Calculated properties

tetragonal YC$_2$ [I4/mmm], -2% uniaxial strain along [110] | CHGNet 0.3.0 (machine-learned potential) | lowest zone-center optical phonon frequency (negative if imaginary) 138.5 cm⁻¹
HgCu$_2$Bi [Pmmn] | r2SCAN meta-GGA | lowest zone-center optical phonon frequency (negative if imaginary) 33.63 cm⁻¹
HfTaGaC [P$\bar{3}$m1], +0.5% biaxial strain in the (11-20) plane | r2SCAN meta-GGA | lowest zone-center optical phonon frequency (negative if imaginary) 57.60 cm⁻¹
NbPtCu4 [F-43m], +1.6% biaxial strain in the (110) plane | DFT (PBEsol) | lowest zone-center optical phonon frequency (negative if imaginary) 90.09 cm⁻¹
Pb$_7$SSe$_5$Te [R3m] | DFT (PBEsol) | lowest zone-center optical phonon frequency (negative if imaginary) 25.19 cm⁻¹ | direction-averaged lattice contribution to the thermal conductivity at 300 K 1.391 W/(m·K) | in-plane (⊥ c) lattice thermal conductivity at 300 K 1.343 W/(m·K) | lattice contribution to the c-axis thermal conductivity at 300 K 1.486 W/(m·K) | isotopically pure lattice thermal conductivity κ$_{pure}$ at 300 K, averaged over x, y and z 1.394 W/(m·K)
Ga$_6$P$_2$As$_3$Sb [P$\bar{4}$m2], +2% biaxial strain in the (001) plane | DFT (PBEsol) | lowest zone-center optical phonon frequency (negative if imaginary) 47.24 cm⁻¹
Ag$_2$TeF$_6$ [R$\bar{3}$] | HSE06+D3(BJ) | lowest zone-center optical phonon frequency (negative if imaginary) -202.9 cm⁻¹
Ca$_{10}$CuAg [I4/mmm], +2.4% biaxial strain in the (110) plane, other dimensions held | DFT (PBEsol) | lowest zone-center optical phonon frequency (negative if imaginary) 43.49 cm⁻¹